First-principles data

Formula; Method; Result
monoclinic LaTaO₄ (100) covered by L12-ordered CuAu₃ (110); r2SCAN+rVV10; "shortest distance across the interface 1.98 Å; potential step due to the interface dipole 1.35 eV"
rhombohedral B (11-20) covered by rhombohedral Ni₃Se₂ (01-12); r2SCAN+rVV10; "shortest distance across the interface 1.98 Å; potential step due to the interface dipole 0.681 eV"
Pnma NiGe(101) on P42/nmc Zn3P2(101); r2SCAN+rVV10; "shortest distance across the interface 2.33 Å; potential step due to the interface dipole 0.540 eV"
P63/mmc Mg(0001) on P4mm PbTiO3(100); r2SCAN+rVV10; "shortest distance across the interface 2.00 Å; potential step due to the interface dipole 0.332 eV"
Pm-3n Mo3Ga(110) on Amm2 BaTiO3(010); r2SCAN+rVV10; "shortest distance across the interface 1.90 Å; potential step due to the interface dipole 0.0994 eV"
trigonal BaSb₂O₆ (10-11) covered by 3C-Ag (111); r2SCAN+rVV10; "shortest distance across the interface 2.22 Å; potential step due to the interface dipole -0.566 eV"
orthorhombic K₂PtS₂ (011) covered by cubic RuAl (100); r2SCAN+rVV10; "shortest distance across the interface 2.30 Å; potential step due to the interface dipole 2.90 eV"
hexagonal CdS (10-10) covered by body-centered cubic Ta (111); r2SCAN+rVV10; "shortest distance across the interface 2.41 Å; potential step due to the interface dipole -0.521 eV"
orthorhombic ZrGeTe₄ (010) covered by orthorhombic CuTe (001); r2SCAN+rVV10; "shortest distance across the interface 3.69 Å; potential step due to the interface dipole -0.0820 eV"
cuprite Cu₂O (110) covered by tetragonal XeF₂ (101); r2SCAN+rVV10; shortest distance across the interface 1.78 Å
orthorhombic GeSe (100) covered by hexagonal VB₂ (10-11); r2SCAN+rVV10; "shortest distance across the interface 2.20 Å; potential step due to the interface dipole 0.913 eV"
ε-ZnO₂H₂ (001) covered by 3C-Ag (111); r2SCAN+rVV10; "shortest distance across the interface 2.24 Å; potential step due to the interface dipole -0.992 eV"
hexagonal Ti (0001) covered by fcc Ni (111); r2SCAN+rVV10; shortest distance across the interface 2.27 Å
tetragonal Ag₄SiO₄ (101) covered by CuAu-type NbIr (100); r2SCAN+rVV10; "shortest distance across the interface 2.06 Å; potential step due to the interface dipole -0.706 eV"
Im-3m Cr(100) on Fm-3m LiBr(100); r2SCAN+rVV10; "shortest distance across the interface 2.71 Å; potential step due to the interface dipole 0.982 eV"
GaSe (0001) [P6₃/mmc] covered by cubic TiIr₃ (100); r2SCAN+rVV10; "shortest distance across the interface 2.40 Å; potential step due to the interface dipole 0.803 eV"
Pm-3m Ti3AlN(111) on Pmc21 ScAlN2(100) [wurtzite (11-20)]; r2SCAN+rVV10; "shortest distance across the interface 2.18 Å; potential step due to the interface dipole 0.733 eV"
monoclinic NbAs₂ (001) covered by hexagonal ZrB₂ (10-11), lattice match 3; r2SCAN+rVV10; "shortest distance across the interface 2.14 Å; interfacial contact potential 0.0527 eV"
tetragonal YPO₄ (100) covered by NaCl-type PaN (111); r2SCAN+rVV10; "shortest distance across the interface 2.35 Å; potential step due to the interface dipole -0.297 eV"
Pm-3m TmMg(100) on P63/mmc WS2(0001); r2SCAN+rVV10; "shortest distance across the interface 2.64 Å; potential step due to the interface dipole -1.32 eV"
trigonal CaMg₂As₂ (0001) covered by tetragonal NbPd₃ (101); r2SCAN+rVV10; "shortest distance across the interface 2.56 Å; potential step due to the interface dipole 1.81 eV"
Fm-3m Ag(110) on Pnma CaSnO3(100), fit 3; r2SCAN+rVV10; "shortest distance across the interface 2.31 Å; potential step due to the interface dipole -0.452 eV"
cubic antiperovskite Ca₃PN (100) covered by face-centered cubic Al (111), lattice match 4; r2SCAN+rVV10; "shortest distance across the interface 1.83 Å; potential step due to the interface dipole 1.86 eV"
orthorhombic SnWO₄ (010) covered by monoclinic Pt₃Si (11-1); r2SCAN+rVV10; "shortest distance across the interface 2.62 Å; potential step due to the interface dipole 0.958 eV"